Pt(MeCp)Me3 adsorbed on hydroxylated bixbyite Y2O3(111), with 3.1 bridging OH per nm², molecularly adsorbed at 0.52 per nm²; r2SCAN+rVV10; shortest C_ads–Y_surf bond distance 3.14 Å; largest Δr(Pt–C) upon adsorption 0.030 Å